Task: estimate the PBEsol on r²SCAN+rVV10 geometries result for a shorted capacitor of tetragonal (P4mm) BaTiO3 (001) between RuO2-ended SrRuO3(001) electrodes (13 cation planes thick, ending in BaO, cubic perovskite SrRuO3 strained to fit the film, abrupt single-domain model) (remark: the same calculation in HSE06 missed its lab check; sensitive to spin; a band edge may be pinned at the Fermi level).
Answer: electron barrier height for polarization directed away from the interface 0.69 eV, conduction-band offset from the electrode Fermi level (P toward the interface) 0.19 eV, hole barrier height for polarization directed away from the interface 1.11 eV and depth of the valence-band maximum below the electrode Fermi level (P toward the interface) 1.60 eV